Simulation summary

According to PBEsol, diffusion of the N self-interstitial along the Σ11 (113)[1-10] symmetric tilt grain boundary in rock-salt TiN (remark: not checked against measurements) has an energy change on moving the defect from bulk TiN to the boundary (negative if energetically favourable) of -4.78 eV.